Simulation summary

NaNi2In2 [C2/m] (constrained to the SrNi2In2 lattice) was studied in PBEsol+SOC, where its density of states within about 0.2 eV of the Fermi level equals 0.597 states/eV per atom.